Crystal & Symmetry & Theory & Remark & Heat of formation [eV per atom] \\
\hline
Zn$_{3}$S$_{2}$Se & Cmc2$_{1}$, #36 & MACE-MPA-0 (machine-learned potential) & - & -0.78 \\
Ta3Nb3W & Cm & PET-OMAD-S (machine-learned potential) & - & -0.01 \\
tantalum(IV) oxide (TaO$_{2}$) & I4$_{1}$/a, #88 & HSE06 hybrid DFT & doubtful: it includes the strain energy of another functional's geometry & -2.73 \\
MnFe2Co & Pmm2 & PET-OMat-S (machine-learned potential) & - & 0.02 \\
AgInHfS$_{3}$ & Cmcm, #63 & DFT (PBEsol) & - & -0.91 \\
La$_{4}$PS$_{3}$ & I4/mmm, #139 & r2SCAN meta-GGA & - & -2.34 \\
LiGaSi & F$\bar{4}$3m, #216 & DFT-LDA & - & -0.22 \\
Sn$_{5}$BiSb$_{4}$ & I4/mmm, #139 & DFT-LDA & doubtful: it includes the strain energy of another functional's geometry & 0.04 \\
BaCaZn & P4/nmm, #129 & PET-OMAD-S (machine-learned potential) & - & -0.11 \\
YNi$_{2}$Sb$_{2}$ & P4/nmm, #129 & r2SCAN meta-GGA & - & -0.61 \\
ScHf2Rh4Zn & R-3m & HSE06 hybrid DFT & doubtful: it includes the strain energy of another functional's geometry & -1.09 \\
Sc$_{6}$As$_{3}$Sb$_{2}$Bi & C2/m, #12 & rMS-RPBEl & doubtful: it includes the strain energy of another functional's geometry & -1.14 \\
HfTi$_{2}$Mo$_{9}$ & Immm, #71 & HSE06 hybrid DFT & - & -0.08 \\
Sn$_{4}$Te$_{5}$ & P$\bar{3}$m1, #164 & r2SCAN+rVV10 & - & -0.26 \\
La$_{4}$In$_{2}$O & I4/mmm, #139 & vdW-DF-cx & doubtful: it includes the strain energy of another functional's geometry & -1.12 \\
Na2AgAuPb2Se4 & P-1 & r2SCAN meta-GGA & - & -0.67 \\
Ti$_{2}$VSn & P4/mmm, #123 & HSE06 hybrid DFT & doubtful: it includes the strain energy of another functional's geometry & -0.27 \\
ordered In$_{0.6}$Al$_{0.2}$Ga$_{0.2}$P & C222$_{1}$, #20 & DFT (PBEsol) & doubtful: it relaxed to a cell whose proportions differ from the given one's by over 8% & -0.30 \\
AgAuCu$_{12}$Ga$_{2}$ & Imm2, #44 & BEEF-vdW & doubtful: it includes the strain energy of another functional's geometry & 0.00 \\
BaSr5Au4Zn4As8 & C2/m & PET-MAD-S 1.6+D3(BJ) (machine-learned potential) & - & -0.93 \\
Ba2Mn2CoNiP4 & C222 & r2SCAN+rVV10 & - & -0.88 \\
HfSi$_{4}$Ge$_{2}$C$_{7}$ & Cm, #8 & PET-OMAD-S (machine-learned potential) & - & 0.01 \\
MgAgSn & F$\bar{4}$3m, #216 & HSE06 hybrid DFT & doubtful: it includes the strain energy of another functional's geometry & -0.15 \\
CaAuAgIn & F$\bar{4}$3m, #216 & PET-OMAD-S (machine-learned potential) & - & -0.46 \\